DFT results

Crystal & Symmetry & Theory & Energy of mixing ΔE_mix (reference states: HfTaV4 and HfNbV4, both in space group R-3m) [meV/atom] \\
\hline
Hf2TaNbV8 & R3m, no. 160 & PBE & 0.454 \\